DFT results

When a defect pair of interstitial carbon and interstitial carbon in 4H-SiC [P6$_3$mc, #186] (polytype 4H, defect charge +1, total spin 1/2, point group close to Cs) is calculated with r2SCAN on HSE06 geometries, the total carbon spin population is 0.78 electrons and the total silicon spin population is 0.22 electrons.
We ran ωB97X-D3(BJ) on gaseous Pd(O2CH)2⁺ (doublet, cation of: bis(formato)palladium) and found that its distance from central Pd to ligand O is 2.007 Å, its narrowest O–Pd–O angle is 64 degrees and its maximum O-Pd-O angle is 180 degrees.
We ran rev-vdW-DF2 on SiMe3(OEt) adsorbed on bare TiN(100) (coverage 0.86 per nm², intact) (remark: the same calculation in r2SCAN+rVV10 missed its lab check) and found that its adsorption energy E$_{ads}$ (negative = exothermic) is -0.87 eV.
When Pt on Si's site next to interstitial C in diamond cubic Si [Fd-3m] (charge -1, spin 1/2, about Cs symmetry, nucleus: Pt with 5 Si at 2.35 to 2.51 Å, part of the defect, 3.47 Å from the atom with the most spin) is calculated with r2SCAN on HSE06 geometries, the net spin within the atom's Voronoi cell is 0.003 electrons.
When layered hexagonal (held flat) AlN with B on 4.17% of the cation sites (clamped to the wurtzite phase's (0001) plane at -2% biaxial strain, one quasi-random Al46B2N48 cell) is calculated with GGA-PBEsol (remark: the same calculation in HSE06 missed its lab check), the calculated band gap (counting any defect levels) is 3.65 eV.
When the aqueous oxidation of the Si-Si bond of SiH2(SiH3)-SiH3 (a cluster model of silicon) by Cl2 (3 further explicit waters, etchant at 1 mol/L, one-step oxidation) is calculated with r2SCAN-D4/SMD//B3LYP-D4 (remark: this method missed its lab check), the free energy of activation ΔG$_{act}$ (25 °C, max. rise from reactants or any prior minimum) is 78.8 kJ/mol and the log10 of the per-bond transition state theory rate in s⁻¹ at 25 °C in 1 M etchant is -1.0.
We ran r2SCAN+rVV10 on the reaction Ge2H6(g) + H* → GeH3* + GeH4(g) (exchange with a surface group; the molecule's Ge atom gives one of its own H atoms to the leaving group, and takes the surface's) at a surface Si atom on H-terminated Si(001)-(2×1) with one subsurface Ge atom directly below the reaction site (2.36 nm² simulation cell) and found that its ΔZPE_ads before reaction is 0.03 eV and its ZPE correction to the reaction energy, separated reactants → separated products is -0.02 eV.
We ran HSE on a defect pair of the hydrogen interstitial and a nitrogen vacancy in β-Si$_3$N$_4$ (charge +1, spin 1/2, on the N site with 3 Si at a mean 1.73 Å, about Cs symmetry, nucleus: H with 1 Si at 1.54 Å, part of the defect, 2.18 Å from the atom with the most spin) (remark: this charge is never the stable one) and found that its ¹H Fermi contact coupling is 58.1 MHz, its ¹H dipolar hyperfine coupling T (A∥ = a$_{iso}$ + 2T) is 23.4 MHz, its net spin within the atom's Voronoi cell is 0.210 electrons, its s-orbital spin population in the atom's PAW sphere is 0.015 electrons and its l = 1 component of the spin population in the atom's PAW sphere is 0.013 electrons.
When the gas-phase dissociative ionization e⁻ + MoCl4(OtBu) → MoCl3(OtBu) + Cl⁺ + 2 e⁻ is calculated with PBE0-D3(BJ)//ωB97X-D3(BJ) (remark: not checked against measurements), the reaction threshold energy from thermochemistry at 0 K is 15.39 eV.
When an unsupported ultrathin film of alpha-phase Al$_2$O$_3$ (corundum, R-3c) consisting of 10 cation layers parallel to (01-12) (4.8 x 4.8 x 13.0 Å reference cell for hkl, uncovered surfaces) is calculated with PBEsol on r2SCAN+rVV10 geometries (remark: not checked against measurements), the surface energy per unit area (mean of both faces) is 1.84 J m-2, the energy relative to the bulk α (corundum, R-3c) phase is 278.6 meV per cation and the absolute vacuum-level difference between the two surfaces is 0.00 eV.
We ran r²SCAN on In-doped tetragonal (P42/nmc) HfO$_2$ with In on 6.25% of cation sites and compensating vacancies on 1.56% of O sites (σ = 0, single SQS configuration, Hf$_{30}$In$_2$O$_{63}$) (remark: the same calculation in r2SCAN+rVV10 missed its lab check; the tetragonal cell is distorted, and is tetragonal only on average) and found that its one third of the trace of the static dielectric tensor at fixed strain is 30.7, its lowest eigenvalue of the clamped static dielectric tensor is 18.9, its second-largest principal static permittivity at constant strain is 35.3 and its largest principal static ε$_r$ at constant strain is 37.8.
We ran ωB97M(2)//PBE0-D3(BJ) on the gas-phase reaction SiCl2(NH2Me) → SiCl2 + MeNH2 (remark: not checked against measurements) and found that its BDE at 298 K is 108.9 kJ/mol.